DFT results

Q: What does GGA-PBEsol give for Hg2Pb3S4Se (space group I-4m2)?
A: The ΔEf is -0.22 eV atom⁻¹.

Task: estimate the GGA-PBEsol result for Cd4Be3S6Se (space group R3m).
Answer: ΔEf -0.65 eV atom⁻¹

Task: estimate the rev-vdW-DF2 result for Mo2Re2S7Se (space group P3m1).
Answer: ΔEf -0.68 eV atom⁻¹

Q: What does PET-OMat-S (machine-learned potential) give for Co3Cu (space group P-6m2)?
A: The ΔEf is 0.07 eV atom⁻¹.

Q: What does PET-OMat-S (machine-learned potential) give for Hf2FeN (space group P6_3/mmc)?
A: The ΔEf is -0.85 eV atom⁻¹.

Task: estimate the GGA-PBEsol result for CuZr (space group Cm).
Answer: ΔEf -0.14 eV atom⁻¹

Task: estimate the LDA result for Ta4C3P (space group R-3m) (remark: doubtful: it includes the strain energy of another functional's geometry).
Answer: ΔEf -0.64 eV atom⁻¹

Task: estimate the SCAN+rVV10 result for Sb3S4 (space group C2/m).
Answer: ΔEf -0.19 eV atom⁻¹

Task: estimate the LDA result for HgCu7 (space group Fm-3m).
Answer: ΔEf 0.08 eV atom⁻¹

Task: estimate the GGA-PBEsol result for Zr4GeC2Se (space group P-6m2).
Answer: ΔEf -1.11 eV atom⁻¹

Q: What does PBEsol+D3(BJ) give for InGa3N4 (space group Pmm2)?
A: The ΔEf is -0.43 eV atom⁻¹.

Task: estimate the RPA@r2SCAN result for Nb2VW (space group P4/mmm) (remark: doubtful: it includes the strain energy of another functional's geometry).
Answer: ΔEf 0.02 eV atom⁻¹

Task: estimate the r2SCAN+rVV10 result for InSbS2 (space group R3m).
Answer: ΔEf -0.35 eV atom⁻¹

Q: What does HSE give for SrY3Mg4 (space group P4/mmm)?
A: The ΔEf is -0.08 eV atom⁻¹.

Q: What does r²SCAN give for Ta3V2CN4 (space group P3m1)?
A: The ΔEf is -1.09 eV atom⁻¹.

Task: estimate the GGA-PBEsol result for CuGeSbSe (space group R3m).
Answer: ΔEf -0.07 eV atom⁻¹

Task: estimate the HSE result for Cd5MnPt6 (space group Immm).
Answer: ΔEf -0.53 eV atom⁻¹

Q: What does r²SCAN give for Ti2HfC (space group P6_3/mmc)?
A: The ΔEf is -0.54 eV atom⁻¹.

Task: estimate the LAK result for PbInAsSe (space group R3m) (remark: doubtful: it includes the strain energy of another functional's geometry).
Answer: ΔEf -0.39 eV atom⁻¹

Q: What does r²SCAN give for Hf3VFe4 (space group P4/mmm) (remark: doubtful)?
A: The ΔEf is -0.08 eV atom⁻¹.

Q: What does r²SCAN give for La2PtP2 (space group P6_3/mmc)?
A: The ΔEf is -1.66 eV atom⁻¹.

Task: estimate the GGA-PBEsol result for NbV2O6 (space group P4_2/mnm).
Answer: ΔEf -2.57 eV atom⁻¹

Q: What does OFR2 give for Zn2PbSe4 (space group I-4) (remark: doubtful: it includes the strain energy of another functional's geometry)?
A: The ΔEf is -0.46 eV atom⁻¹.

Task: estimate the HSE result for Ni3AgCu2Al2 (space group Pmmm).
Answer: ΔEf -0.27 eV atom⁻¹